a free-standing (001) film of 6 cation layers cut from antipolar orthorhombic (Pbca) HfO2, indexed on a 10.0 × 5.2 × 5.0 Å cell, bare, doped with 2 Gd for Hf and 1 O vacancy per 52 Å² cell, dopants in the outermost cation layer / r²SCAN+rVV10 (remark: not checked against measurements) / energy of solution of bixbyite Gd₂O₃ with formation of monoclinic HfO₂: -0.344 eV per Gd / E_vac offset change vs. undoped film (dopant-side face − far face): -1.78 eV